Simulation summary

| compound | symmetry | system | theory | remark | isotropic hyperfine parameter a for ¹⁷O [MHz] | electron–nuclear dipolar coupling constant T for ¹⁷O (A∥ = A_iso + 2T) [MHz] |
|---|---|---|---|---|---|---|
| monoclinic HfO2 | P21/c | Y on Hf's site next to Zr on Hf's site, charge +1, spin 1, about C1 symmetry, nucleus: O with 3 Hf at 2.06 to 2.16 Å, 2.6 Å from the atom with the most spin | r2SCAN on HSE06 geometries | in a test radical the isotropic part was over 25% off the all-electron value | -10.7 | -9.55 |